1. TiMoSiGe (Pmm2), As incorporated on the Ge sublattice, 1 out of 8: r2SCAN average DOS within approximately ±0.4 eV of the Fermi level 0.589 states/eV per atom
2. Al₈C₃N₄ (R-3m), Ag incorporated on the Al sublattice (next to 3 C), 1 out of 24: HSE06 average DOS within approximately ±0.4 eV of the Fermi level 0.101 states/eV per atom
3. Cd4ZnSe2S3 (P1): Stillinger-Weber (force field) bulk modulus K 62 GPa
4. Al₂GaP₃ (C2/m): HSE03 calculated bandgap energy 0.00 eV
5. (110) Pd₇SnP₂ surface (Fmmm), d_slab = 7.9 Å: PBEsol electron work function 4.76 eV
6. LaHBr₂ (P6₃/mmc), neutral missing H atom, 32 atoms/cell: PBEsol+D3(BJ) calculated max. energy gap near E_F 2.451 eV, calculated E_LUMO − E_HOMO 0.581 eV
7. Sr₃Ga₃Al₂ (P2₁/m), neutral missing Ga atom (9-fold site), relative to the pure elements, supercell of 32 atoms: r2SCAN E_form 1.47 eV
8. BaZn (P6₃/mmc): r2SCAN+SOC average DOS within approximately ±0.2 eV of the Fermi level 0.793 states/eV per atom
9. HgPb2Br4 (C2/m): r2SCAN volume 38.9 A^3/atom
10. V4Pd5, (001) film, about 7 Å thick, with Ag for the outermost Pd: r2SCAN (remark: doubtful: this method may have relaxed the cell to another structure than the given one) average DOS within approximately ±0.2 eV of the Fermi level 0.712 states/eV per atom
11. MgLaPd₄In₂ (R-3m), Pb incorporated on the Mg sublattice, 1 out of 4: PBEsol average DOS within approximately ±0.4 eV of the Fermi level 0.507 states/eV per atom
12. LiPoO2Br (P21/m), (010) surface, 8.2 Å film: PBEsol calculated smallest direct gap 2.818 eV
13. Rb₃PtO₄ (I4/mmm), neutral missing Rb atom (4-fold site), 32 atoms/cell: HSE06 average DOS within approximately ±0.4 eV of the Fermi level 0.643 states/eV per atom
14. A15 Nb₃In, Ti incorporated on the In sublattice, 1 out of 8: PBEsol average DOS within approximately ±0.4 eV of the Fermi level 1.204 states/eV per atom
15. (100) CdZn₂SeTe₂ surface (I-4m2), d_slab = 6.4 Å: PBEsol+D3 ionization energy 5.18 eV
16. (10-10) KRhSe₂ surface (P-3m1), d_slab = 6.6 Å: LAK electron affinity 4.03 eV
17. (0001) Sr₃As₂ surface (P-3m1), d_slab = 13.5 Å: WC electron affinity 1.19 eV
18. YHf₂Zr₃N₆ (P-1), neutral missing Zr atom (site 2 of 2), relative to the pure elements, supercell of 36 atoms: MACE-MPA-0 (machine-learned potential) E_form 2.56 eV
19. WSiGe (P3₂12): SCAN formation energy 0.02 eV atom⁻¹
20. Sc₃AgAl₃Ge₂ (P31m), neutral Sc-on-Al antisite, relative to the pure elements, supercell of 27 atoms: r2SCAN E_form 0.30 eV
21. ordered Hf₀.₂₅Zr₀.₅Ti₀.₂₅N (C2/m), neutral missing N atom (next to 1 Hf, 2 Ti and 3 Zr), relative to the pure elements, supercell of 32 atoms: HSE06 (remark: doubtful: it includes the strain energy of another functional's geometry) E_form 2.99 eV
22. SrCo2N2 (I4/mcm), (100) surface, 6.0 Å film: r2SCAN surface energy σ 1.93 J m⁻²
23. VMoF6 (R-3), (10-10) surface, 7.4 Å film: r2SCAN+rVV10 net magnetic moment μ 0.62 μB per atom
24. Sr2TiSnO6 (Fm-3m): PBEsol bulk modulus K 171 GPa
25. Pd₂CuSn (P4/mmm), neutral missing Cu atom, relative to the pure elements, supercell of 32 atoms: r2SCAN E_form 0.31 eV
26. (100) CaNiRuGe₂ surface (I-4m2), d_slab = 8.0 Å: r2SCAN+rVV10 average DOS within approximately ±0.2 eV of the Fermi level 0.464 states/eV per atom
27. AgCuO₂ (P2₁/c): PBEsol calculated bandgap energy 0.00 eV
28. RuAl₈, film, in (100) orientation,, ≈13-Å-thick layer, film plane {110} in the underlying cubic frame, outermost Al exchanged for Ti: HSE06 (remark: doubtful) electron work function 3.59 eV
29. Sc₃In₂AlN₆ (Pm), neutral missing N atom (site 2 of 6), relative to the pure elements, supercell of 48 atoms: r2SCAN E_form 3.25 eV
30. Ba2Zr3O8 (C2/m): rigid-ion Morse (force field) volume 17.1 A^3/atom
31. HgZn₂SeTe₂ (P3m1), neutral interstitial Cu atom, 36 atoms/cell: HSE06 calculated max. energy gap near E_F 0.386 eV, calculated E_LUMO − E_HOMO 0.000 eV
32. B2 CoAl (Pm-3m), Ge incorporated on the Al sublattice, 1 out of 16: r2SCAN+SOC average DOS within approximately ±0.4 eV of the Fermi level 0.528 states/eV per atom